PBEsol on HSE06 geometries run on monoclinic HfO2 (P21/c), scandium replacing hafnium paired with the hydrogen interstitial, charge +1, spin 1/2, about C1 symmetry, nucleus: Hf with 7 O at 2.02 to 2.26 Å, 2.15 Å from the atom with the most spin (remark: the isotropic part lacks core polarization) finished: ¹⁷⁷Hf isotropic hyperfine parameter a_iso = -13.2 MHz, dipolar ¹⁷⁷Hf hyperfine coupling constant T (A∥ = a_iso + 2T) = -0.38 MHz